DFT results

Task: estimate the r2SCAN with half a core hole result for an O atom (neighbours Ga at 1.88 Å (which has 4 O), Zn at 1.94 Å (4 O), Zn at 2.00 Å (4 O), Zn at 2.01 Å (4 O)) in amorphous Ga-Zn oxide (Ga:Zn = 1:5) (defect-free, quenched sample 7, 1 eV broadening, energy scale calibrated to ZnO's measured peak) (remark: not checked against measurements; a learned potential made the glass).
Answer: maximum cross section σ_max of the sole O K-edge absorption peak 1.53 Mb

Q: What does LAK with a full core hole on r2SCAN geometries give for an O atom (neighbours Ga at 1.92 Å (which has 4 O), In at 2.05 Å (5 O), In at 2.14 Å (6 O)) in a-In-Ga-O (cation ratio In:Ga = 1:2) (defect-free quenched configuration #2, spectral broadening 1 eV, measured ZnO peak used as the energy calibration standard) (remark: not checked against measurements; a learned potential made the glass)?
A: The absolute height of the 1st of 3 peaks in the oxygen K-edge absorption spectrum is 0.85 Mb, the O K-edge absorption cross section at the 2nd of 3 peaks is 0.78 Mb and the σ_peak (O K-edge XAS, peak 3 of 3) is 0.47 Mb.

Q: What does r2SCAN with half a core hole give for an O atom (neighbours Ga at 1.77 Å (which has 3 O), Ga at 1.83 Å (4 O), Zn at 2.08 Å (5 O); 3.12 Å from the defect) at an O vacancy (charge +2; the missing O was bonded to 1 In, 1 Ga and 1 Zn; nearest metals In at 2.1 Å, Ga at 2.4 Å, Zn at 2.7 Å, Ga at 3.6 Å and Ga at 3.7 Å) in a-InGaZnO4 (cooling rate 3 K/ps) (broadening = 1 eV, energy calibrated to expt. ZnO peak) (remark: not checked against measurements; a learned potential made the glass; includes a lasting rearrangement of the glass)?
A: The absolute height of the 1st of 3 peaks in the oxygen K-edge absorption spectrum is 1.11 Mb, the O K-edge absorption cross section at the 2nd of 3 peaks is 0.57 Mb and the σ_peak (O K-edge XAS, peak 3 of 3) is 0.50 Mb.

Q: What does r2SCAN with half a core hole give for an O atom (of a hydroxyl; neighbours Ga at 1.87 Å (which has 4 O), Ga at 1.88 Å (4 O); H at 1.014 Å; 1.01 Å from the defect) at interstitial H (charge +1; as a hydroxyl; nearest metals Ga at 2.3 Å, Ga at 2.4 Å, Ga at 2.7 Å, Ga at 2.8 Å and In at 2.9 Å) in a-In-Ga-O (cation ratio In:Ga = 1:1) (broadening = 1 eV, energy calibrated to expt. ZnO peak) (remark: not checked against measurements; a learned potential made the glass)?
A: The absolute height of the 1st of 2 peaks in the oxygen K-edge absorption spectrum is 1.47 Mb and the O K-edge absorption cross section at the 2nd of 2 peaks is 1.39 Mb.

Q: What does r2SCAN with a full core hole give for an O atom (neighbours Ga at 1.85 Å (which has 5 O), Ga at 1.87 Å (4 O), In at 2.16 Å (5 O)) in a-In-Ga-O (cation ratio In:Ga = 1:5) (defect-free quenched configuration #6, spectral broadening 1 eV, measured ZnO peak used as the energy calibration standard) (remark: not checked against measurements; a learned potential made the glass)?
A: The absolute height of the 1st of 4 peaks in the oxygen K-edge absorption spectrum is 1.33 Mb, the O K-edge absorption cross section at the 2nd of 4 peaks is 1.18 Mb, the σ_peak (O K-edge XAS, peak 3 of 4) is 0.49 Mb and the absolute height of the 4th of 4 oxygen K-edge XAS peaks is 0.42 Mb.

Q: What does r2SCAN with half a core hole give for an O atom (of a hydroxyl; neighbours Ga at 1.85 Å (which has 4 O), In at 2.21 Å (6 O); H at 1.000 Å; 1.0 Å from the defect) at interstitial H (charge +1; as a hydroxyl; nearest metals Ga at 2.4 Å, In at 2.6 Å, In at 2.9 Å, Zn at 3.0 Å and Ga at 3.1 Å) in amorphous In-Ga-Zn-O (In:Ga:Zn = 2:3:1) (broadening = 1 eV, energy calibrated to expt. ZnO peak) (remark: not checked against measurements; a learned potential made the glass; includes a lasting rearrangement of the glass)?
A: The absolute height of the 1st of 2 peaks in the oxygen K-edge absorption spectrum is 0.76 Mb and the O K-edge absorption cross section at the 2nd of 2 peaks is 1.45 Mb.

Task: estimate the LAK with a full core hole on r2SCAN geometries result for an O atom (neighbours Zn at 2.05 Å (which has 4 O), In at 2.14 Å (5 O), In at 2.23 Å (6 O), In at 2.25 Å (5 O)) in a-In-Zn-O (cation ratio In:Zn = 2:1) (defect-free quenched configuration #2, spectral broadening 1 eV, measured ZnO peak used as the energy calibration standard) (remark: not checked against measurements; a learned potential made the glass).
Answer: maximum cross section σ_max of the sole O K-edge absorption peak 1.07 Mb

Task: estimate the r2SCAN with a full core hole result for an O atom (of a hydroxyl; neighbours Ga at 2.03 Å (which has 4 O), Ga at 2.10 Å (5 O), Zn at 2.36 Å (5 O); H at 0.981 Å; 0.98 Å from the defect) at interstitial H (charge +1; as a hydroxyl; nearest metals Ga at 2.4 Å, Ga at 2.4 Å, Ga at 2.5 Å, Ga at 2.9 Å and Zn at 3.1 Å) in a-Ga-Zn-O (cation ratio Ga:Zn = 5:1) (broadening = 1 eV, energy calibrated to expt. ZnO peak) (remark: not checked against measurements; a learned potential made the glass).
Answer: absolute height of the 1st of 3 peaks in the oxygen K-edge absorption spectrum 1.07 Mb, O K-edge absorption cross section at the 2nd of 3 peaks 1.06 Mb and σ_peak (O K-edge XAS, peak 3 of 3) 1.04 Mb

Task: estimate the r2SCAN with half a core hole result for an O atom (neighbours Ga at 2.01 Å (which has 4 O), Ga at 2.01 Å (4 O), Zn at 2.06 Å (4 O), Zn at 2.14 Å (4 O); 2.21 Å from the defect) at an O vacancy (charge +2; the missing O was bonded to 1 In, 1 Ga and 2 Zn; nearest metals Zn at 2.1 Å, Zn at 2.2 Å, In at 2.4 Å, Ga at 2.5 Å and In at 3.0 Å) in amorphous In-Ga-Zn-O (In:Ga:Zn = 2:1:3) (broadening = 1 eV, energy calibrated to expt. ZnO peak) (remark: not checked against measurements; a learned potential made the glass).
Answer: maximum cross section σ_max of the sole O K-edge absorption peak 1.92 Mb

Task: estimate the LAK with a full core hole on r2SCAN geometries result for an O atom (neighbours In at 2.03 Å (which has 6 O), In at 2.05 Å (6 O), In at 2.10 Å (6 O)) in amorphous In-Ga-Zn-O (In:Ga:Zn = 3:1:1) (defect-free quenched configuration #8, spectral broadening 1 eV, measured ZnO peak used as the energy calibration standard) (remark: not checked against measurements; a learned potential made the glass).
Answer: absolute height of the 1st of 4 peaks in the oxygen K-edge absorption spectrum 0.90 Mb, O K-edge absorption cross section at the 2nd of 4 peaks 0.71 Mb, σ_peak (O K-edge XAS, peak 3 of 4) 0.67 Mb and absolute height of the 4th of 4 oxygen K-edge XAS peaks 0.62 Mb

Task: estimate the r2SCAN with a full core hole result for an O atom (neighbours Ga at 1.85 Å (which has 4 O), Ga at 1.87 Å (4 O), Zn at 1.90 Å (4 O)) in amorphous In-Ga-Zn-O (In:Ga:Zn = 1:1:2) (defect-free quenched configuration #7, spectral broadening 1 eV, measured ZnO peak used as the energy calibration standard) (remark: not checked against measurements; a learned potential made the glass).
Answer: absolute height of the 1st of 2 peaks in the oxygen K-edge absorption spectrum 1.22 Mb and O K-edge absorption cross section at the 2nd of 2 peaks 0.34 Mb

Task: estimate the r2SCAN with a full core hole result for an O atom (neighbours In at 2.08 Å (which has 5 O), In at 2.10 Å (4 O), In at 2.27 Å (4 O), In at 2.30 Å (5 O); 2.69 Å from the defect) at an O vacancy (charge 0; the missing O was bonded to 3 In and 1 Zn; nearest metals Zn at 1.5 Å, In at 2.1 Å, In at 2.1 Å, In at 2.6 Å and In at 3.5 Å) in amorphous In-Ga-Zn-O (In:Ga:Zn = 2:1:1) (broadening = 1 eV, energy calibrated to expt. ZnO peak) (remark: not checked against measurements; a learned potential made the glass; it may ionize in a larger cell).
Answer: absolute height of the 1st of 4 peaks in the oxygen K-edge absorption spectrum 0.99 Mb, O K-edge absorption cross section at the 2nd of 4 peaks 0.71 Mb, σ_peak (O K-edge XAS, peak 3 of 4) 0.37 Mb and absolute height of the 4th of 4 oxygen K-edge XAS peaks 0.40 Mb